Calculated properties

compound  symmetry  system  method  remark  result
orthorhombic perovskite CaHfS3  -  H_i defect  r²SCAN with HSE06 band edges  -  (1+/1−) level relative to the valence band maximum 2.01 eV; (1+/1−) level's depth below the conduction band minimum 0.33 eV
bronze-phase TiO2  -  Li_i defect  DFT-HSE06  further charges may be stable  (1+/0) level relative to the valence band maximum 4.20 eV; (1+/0) level's depth below the conduction band minimum 0.18 eV
Ba2InSbSe5  Cmc21  Te on Sb's site  DFT-HSE06  By its imaginary polar vibration the perfect crystal would distort at 0 K, and these numbers are for the undistorted form  (1+/1−) level relative to the valence band maximum 0.88 eV; (1+/1−) level's depth below the conduction band minimum 0.59 eV
wurtzite AlN  P63mc  S_N–Sc_Al center  DFT-r2SCAN  -  (1+/0) level relative to the valence band maximum 4.31 eV
PdGeS3  C2/m  v_S defect, lattice site 4i, frac. coords [0.42, 0, 0.71]  r²SCAN+rVV10 with HSE06 band edges  -  (0/1−) level relative to the valence band maximum 1.73 eV; (0/1−) level's depth below the conduction band minimum 0.49 eV; (1−/2−) level relative to the valence band maximum 2.09 eV; (1−/2−) level's depth below the conduction band minimum 0.13 eV
ordered BeGe0.5Si0.5As2  I-4  v_As defect  r²SCAN with HSE06 band edges  -  (1+/0) level relative to the valence band maximum 0.30 eV; (1+/0) level's depth below the conduction band minimum 0.95 eV; (0/1−) level relative to the valence band maximum 0.89 eV; (0/1−) level's depth below the conduction band minimum 0.37 eV
AgBiCr2O8  I-4  v_O defect, 8g site at (0.12, 0.24, 0.42)  r²SCAN with HSE06 band edges  further charges may be stable; By its imaginary polar vibration the perfect crystal would distort at 0 K, and these numbers are for the undistorted form  (2+/1+) level relative to the valence band maximum 1.63 eV; (2+/1+) level's depth below the conduction band minimum 0.91 eV
AgScP2Se6  P-31c  Br_Se defect  r²SCAN+rVV10 with HSE06 band edges  -  (1+/0) level relative to the valence band maximum 0.94 eV; (1+/0) level's depth below the conduction band minimum 1.44 eV; (0/1−) level relative to the valence band maximum 0.97 eV; (0/1−) level's depth below the conduction band minimum 1.41 eV